Simulation summary

* monoclinic O2Zr, Si_Zr–N_O pair, ground-state structure at each charge state q: HSE06 hybrid DFT (remark: the supercell may bias an open shell's anisotropy; not checked against measurements) (+3/+2) charge transition level above the VBM at +1.5% hydrostatic volume change 2.152 eV, CTL (+3/+2) referenced to the valence band edge, -2% in-plane biaxial strain on (001) 2.083 eV, defect level E(+3/+2) − E_v, uniaxially stressed along [100] to -1% strain 2.169 eV
* unsupported (110) thin film of I41/amd anatase TiO2 with a thickness of 12 metal-atom layers, each surface carrying 3 added H2O per 25 Å²: r2SCAN+rVV10 (remark: not checked against measurements; some molecules are loosely bound and turn easily; sensitive to the arrangement of H; the k-mesh can miss a band edge) ionization energy of the surface with the higher vacuum level 6.18 eV, IE (lower-E_vac face) 6.12 eV, EA (higher-vacuum-level surface) 3.44 eV, electron affinity (E_vac − E_C), lower-E_vac surface 3.38 eV, calculated E_g (counting any surface states) 2.7 eV
* outward diffusion of P at the Mo(111) surface, 1.9 P atoms/nm², from its most stable site 2.15 to 4.3 Å deep to that on the surface: rev-vdW-DF2 (remark: not checked against measurements; run without spin, though it may be magnetic; metastable, as a structure with a displaced host atom lies over 1 eV lower; the saddle leads to a state with a displaced host atom; not the effective barrier, as the route passes a lower minimum that would trap the atom) energy of the saddle point relative to the starting site, without zero-point energy 0.11 eV
* amorphous gallium-zinc oxide (5:1 Ga:Zn), O atom (neighbours Ga at 1.82 Å (which has 4 O), Ga at 1.95 Å (4 O), Zn at 1.99 Å (4 O)), undefected host, quenched structure no. 6, broadening width 1 eV, energies corrected to reproduce the experimental peak in ZnO: LAK with a full core hole on r2SCAN geometries (remark: such values missed their lab check; a learned potential made the glass) rising-edge energy at 0.25 Mb in the O K-edge absorption spectrum 532.20 eV, spectral centroid E_c of the oxygen K-edge absorption in the range 528 to 548 eV 538.72 eV, O K-edge XAS peak position (1st of 4 peaks) 533.5 eV, energy of the 2nd of 4 maxima in the oxygen K-edge X-ray absorption spectrum 536.7 eV, O K-edge XANES peak position (peak 3 of 4) 539.5 eV, O K-edge XAS peak position (4th of 4 peaks) 546.6 eV